First-principles data

Neutral hydrogen in an interstitial position in ordered Sr0.5Ca0.5CuF4 [No. 82] (24-site supercell) was studied in PBEsol, where its net spin magnetic moment per cell equals 3 μ_B and its largest on-site spin moment equals 0.664 μ_B.
A beryllium substitutional on gallium in Ga2 S2 Te1 [No. 109] (site fraction 1/16) was studied in LDA (remark: doubtful: the moment doesn't fit the electron count, so bands are partly filled on this k-mesh), where its net spin magnetic moment per cell equals 0.662 μ_B and its largest on-site spin moment equals 0.170 μ_B.